At the GGA-PBEsol level, H diffusion along the coincidence interface of Ru(0001) with Ta-terminated WC-type TaN(0001) (16:13 coincidence cell, rotation angle 13.9°, TaN strained by 2.2% and 2.2%) (remark: the same calculation in r2SCAN missed its lab check; an idealized interface) shows an E_m of interstitial H along [2-1-10] of 0.82 eV and an E_m of interstitial H along [01-10] of 0.82 eV.

At the GGA-PBEsol level, H diffusion along the Σ5 (210)[001] symmetric tilt grain boundary in bcc Mo (remark: the same calculation in r2SCAN missed its lab check) shows an E_m of interstitial H along [001] of 0.35 eV and an E_m of interstitial H along [1-20] of 0.81 eV.